A neutral Ga-on-P antisite (next to 2 Ga and 2 In) in InGa6P2As5 in Cm (28-atom cell, from the pure elements) was studied in PBEsol, where its formation enthalpy equals 2.05 eV.